Computed values

- GdCoAl₃ in Pm3̄m, cubic: r²SCAN atomic volume 18.1 Å³ per atom
- Y₃Ir₄Ga₄ in Immm, orthorhombic: PBE atomic volume 18.9 Å³ per atom
- manganese orthogermanate in Fd3̄m, cubic: r2SCAN+U atomic volume 11.2 Å³ per atom
- Pb₂WO₅ in C2/m, monoclinic: r2SCAN+U atomic volume 17.6 Å³ per atom
- Ca2BeReN4 in I-4: r2SCAN+rVV10 atomic volume 12.5 Å³ per atom
- Cs₂FeCuH₆ in P3̄m1, trigonal: r²SCAN atomic volume 15.8 Å³ per atom
- Pr2Ta2O7Cl2 in C2/m: r²SCAN atomic volume 14.9 Å³ per atom
- NiWN2 in P-6m2: PBE atomic volume 11.2 Å³ per atom
- Nd₂O₂I in I4/mmm, tetragonal: r²SCAN atomic volume 21.8 Å³ per atom
- Ca₂ThSi₆ in P3̄m1, trigonal: r²SCAN atomic volume 22.3 Å³ per atom
- Ca₂AuBi in P4/mmm, tetragonal: PBE atomic volume 27.5 Å³ per atom
- K₂BaMgBi₂ in Pmc2₁, orthorhombic: r2SCAN+rVV10 atomic volume 37.1 Å³ per atom